Computed values

According to transition-state theory on HSE06-D3(BJ)//r2SCAN+rVV10, the reaction HfCl4 → HfCl3* + Cl* on non-crystalline Al2O3 with 7.2 surface OH groups per square nanometer (1.11 nm² supercell, gas pressure 10 Pa) (remark: r2SCAN+rVV10 missed its lab check on sticking probabilities; includes a surface proton's move; one patch of a glass that a learned potential made; other bonds change too; the product can fall back, so it assumes a further step that takes 1 s; the product is barely a minimum; the slab has a lower form) has a log10(r_net / s⁻¹) per site at 150 °C, competing reactions neglected of -1.9, a log10(r_net / s⁻¹) per site at 250 °C, competing reactions neglected of -1.5, a log10(r_net / s⁻¹) per site at 350 °C, competing reactions neglected of -1.3 and a log10(r_net / s⁻¹) per site at 450 °C, competing reactions neglected of -1.1.